Computed values

compound & space group & case & theory & remark & isotropic ²⁹Si hyperfine coupling a [MHz] & axial ²⁹Si hyperfine coupling b (A∥ = a + 2b) [MHz] \\
\hline
diamond cubic silicon & Fd3̄m & Tc at an interstitial site, charge 0, spin 1/2, about D2d symmetry, nucleus: Si with 4 Si at 2.33 to 2.36 Å, 4.78 Å from the atom with the most spin, mean of 4 alike & PBEsol on HSE06 geometries & not a gapped ground state in this method; sensitive to the k-mesh; the isotropic part lacks core polarization & 3.92 & 0.09 \\
4H-silicon carbide & - & Cu incorporated on the Si sublattice, 4H polytype, charge -2, spin 1/2, on the hexagonal site of Si, about Cs symmetry, nucleus: Si with 4 C at 1.82 to 1.90 Å, 3.08 Å from the atom with the most spin, mean of 4 alike & DD-PBE0 on HSE06 geometries & the isotropic part lacks core polarization & 10.7 & -0.32 \\